First-principles data

## In3AlSb4 in Cm, under biaxial strain of +1% in the (010) plane
DFT (r2SCAN) results
longest distance from Sb to its first shell of neighbours: 2.878 Å
strain normal to the (010) plane: -0.626 %

## Al4P2AsSb in Pmm2
DFT-PBEsol results
longest distance from Sb to its first shell of neighbours: 2.613 Å

## Al5PAs2Sb2 in Cm, +2.4% uniaxial strain along [001]
DFT-PBE results
longest distance from Sb to its first shell of neighbours: 2.718 Å
mean transverse strain: -0.455 %

## Sb4P3I3 in Pm, at 4 GPa
DFT-PBEsol results
longest distance from Sb to its first shell of neighbours: 3.184 Å
change in volume: -10.77 %

## InAl2Sb3 in P1, uniaxially strained by +3% along [001]
DFT (r2SCAN) results
longest distance from Sb to its first shell of neighbours: 2.851 Å
mean transverse strain: -0.740 %

## antimony selenide (Sb2Se3) in Pnma, under biaxial strain of +0.75% in the (100) plane
PBE+D3(BJ) results
longest distance from Sb to its first shell of neighbours: 3.135 Å
strain normal to the (100) plane: -0.676 %

## GeSb2Se2Te2 in Imm2, external pressure of 1 GPa
DFT-PBEsol results
longest distance from Sb to its first shell of neighbours: 3.184 Å
change in volume: -2.340 %

## ScSb3Se3Te3 in Cm, external pressure of 2 GPa
DFT-PBE results
longest distance from Sb to its first shell of neighbours: 3.547 Å
change in volume: -13.47 %

## Sb4SeTe5 in Cm, external pressure of 1 GPa
r2SCAN+D3(BJ) results
longest distance from Sb to its first shell of neighbours: 3.293 Å
change in volume: -4.459 %

## InGa2AlSb2As2 in Cm, external pressure of 2 GPa
DFT-PBE results
longest distance from Sb to its first shell of neighbours: 2.797 Å
change in volume: -3.644 %

## InGa6Sb7 in Imm2, uniaxially strained by +1.5% along [010]
DFT-PBEsol results
longest distance from Sb to its first shell of neighbours: 2.818 Å
mean transverse strain: -0.370 %

## In3Ga3As5Sb in Cm, uniaxially strained by +0.75% along [010]
DFT-PBE results
longest distance from Sb to its first shell of neighbours: 2.810 Å
mean transverse strain: -0.189 %

## Au2PbPSb in Amm2
DFT-PBE results
longest distance from Sb to its first shell of neighbours: 2.607 Å

## Ga5As4Sb in Cm, uniaxially strained by +3% along [010]
DFT-PBEsol results
longest distance from Sb to its first shell of neighbours: 2.629 Å
mean transverse strain: -0.736 %

## Ga4PAs2Sb in Amm2, +1% uniaxial strain along [010]
DFT-PBE results
longest distance from Sb to its first shell of neighbours: 2.632 Å
mean transverse strain: -0.223 %

## potassium metaantimonate (KSbO3) in Pnma, under biaxial strain of -2.4% in the (100) plane
DFT-PBEsol results
longest distance from Sb to its first shell of neighbours: 1.984 Å
strain normal to the (100) plane: 1.266 %

## antimony sulfobromide (SbSBr) in Pnma, under biaxial strain of +1% in the (010) plane
PBE+D3(BJ) results
longest distance from Sb to its first shell of neighbours: 2.941 Å
strain normal to the (010) plane: -0.403 %

## cadmium antimonide (CdSb) in Pbca, under biaxial strain of -1% in the (010) plane
DFT-PBE results
longest distance from Sb to its first shell of neighbours: 3.155 Å
strain normal to the (010) plane: 0.828 %

## Sb2S in Cmce, external pressure of 2 GPa
DFT-PBEsol results
longest distance from Sb to its first shell of neighbours: 3.171 Å
change in volume: -4.046 %

## InGaPSb in Pmm2, under biaxial strain of +2.4% in the (100) plane
DFT-PBEsol results
longest distance from Sb to its first shell of neighbours: 2.788 Å
strain normal to the (100) plane: -1.579 %

## MgSbF5 in P21/c, -0.8% biaxial strain in the (010) plane
DFT-PBE results
longest distance from Sb to its first shell of neighbours: 2.354 Å
strain normal to the (010) plane: 0.593 %

## In2GaAlSbAs3 in Pmm2, uniaxially strained by -1% along [010]
DFT-PBEsol results
longest distance from Sb to its first shell of neighbours: 2.759 Å
mean transverse strain: 0.269 %

## In5AlSb6 in Cm, uniaxially strained by -0.75% along [010]
DFT-PBE results
longest distance from Sb to its first shell of neighbours: 2.905 Å
mean transverse strain: 0.206 %

## In3PAsSb in Cm, under biaxial strain of +2.4% in the (100) plane
DFT-PBEsol results
longest distance from Sb to its first shell of neighbours: 2.821 Å
strain normal to the (100) plane: -1.651 %

## TaSbO5 in P2/m, under biaxial strain of +2.4% in the (001) plane
DFT-PBEsol results
longest distance from Sb to its first shell of neighbours: 2.095 Å
strain normal to the (001) plane: -1.156 %

## In3As2Sb in Imm2, uniaxially strained by -3% along [100]
DFT-PBE results
longest distance from Sb to its first shell of neighbours: 2.859 Å
mean transverse strain: 0.785 %

## GST (Ge2Sb2Te5) in Cm, under biaxial strain of -1% in the (001) plane
DFT-PBE results
longest distance from Sb to its first shell of neighbours: 3.326 Å
strain normal to the (001) plane: 0.393 %

## iron diantimonide (FeSb2) in Pnnm, under biaxial strain of -0.75% in the (010) plane
DFT-PBEsol results
longest distance from Sb to its first shell of neighbours: 2.539 Å
strain normal to the (010) plane: 0.296 %

## Sb2STe2 in Cm, external pressure of 6 GPa
r2SCAN+D3(BJ) results
longest distance from Sb to its first shell of neighbours: 3.081 Å
change in volume: -15.10 %

## Al8As7Sb in Pm, +1% biaxial strain in the (001) plane
DFT-PBEsol results
longest distance from Sb to its first shell of neighbours: 2.645 Å
strain normal to the (001) plane: -0.843 %

## Sb2V2P3Cl3 in Pmm2, external pressure of 0.5 GPa
DFT-PBEsol results
longest distance from Sb to its first shell of neighbours: 2.691 Å
change in volume: -1.263 %

## BiSbNb2Cl16 in C2, +3% uniaxial strain along [010]
PBE+D3(BJ) results
longest distance from Sb to its first shell of neighbours: 2.378 Å
mean transverse strain: -0.963 %